DFT results

| formula | theory | result |
|---|---|---|
| cyclo[CH(O)CHCHCHCHCH] adsorbed on Rh(111) | rev-vdW-DF2 | q_ads (Bader) -0.51 e; adsorption-induced work function change at a coverage of one adsorbate per 1.01 nm² -0.82 eV; top harmonic vibrational frequency of the adsorbed species 3029 cm⁻¹ |
| Al(CH3CH(CH3)O) adsorbed on Al-terminated Al3Ti(110) | rev-vdW-DF2 | q_ads (Bader) -0.13 e; adsorption-induced work function change at a coverage of one adsorbate per 1.4 nm² -0.24 eV; top harmonic vibrational frequency of the adsorbed species 3019 cm⁻¹ |
| Ti(CH3)Cp adsorbed on N/Ti-terminated TiN(100) | rev-vdW-DF2 | q_ads (Bader) 0.04 e; adsorption-induced work function change at a coverage of one adsorbate per 1.07 nm² 0.16 eV; top harmonic vibrational frequency of the adsorbed species 3151 cm⁻¹ |
| NH–TiSi2(131) adsorption system (Strukturbericht C54 substrate, Si/Ti termination, Miller indices in the a < b < c setting) | rev-vdW-DF2 | q_ads (Bader) -1.34 e; adsorption-induced work function change at a coverage of one adsorbate per 1.11 nm² -0.25 eV; top harmonic vibrational frequency of the adsorbed species 3396 cm⁻¹ |